According to HSE06 on r2SCAN geometries, an O atom (bonded to 1 In and 2 Ga; 3.46 Å from the defect) at an O vacancy with one H 3.2 Å away (charge -1; as H on metal; the missing O was bonded to 3 In and 1 Ga; the metals nearest to the vacant site are Ga at 1.7 Å, In at 1.8 Å, In at 2.5 Å, Ga at 3.6 Å and Ga at 3.7 Å) in amorphous indium gallium oxide with an atomic In:Ga ratio of 1:1 (remark: such values missed their lab check; a learned potential made the glass; metals trap two of the electrons, and in HSE06 such forms are almost never as stable as charge +1) has a quadrupole coupling C_Q of ¹⁷O of 4.91 MHz. At the r2SCAN level, substitutional O on the As site at the Al-core 90° Shockley partial in AlAs (F-43m, #216) (Burgers vector 1/6⟨112⟩, line along ⟨110⟩, glide plane (111), core structure: glide set, with the double-period reconstruction, one defect per 16.1 Å of line) (remark: not checked against measurements) shows a transition level above the bulk valence band (+1/0, in the bulk) of 1.14 eV and a transition level above the bulk valence band (0/-1, in the bulk) of 1.29 eV.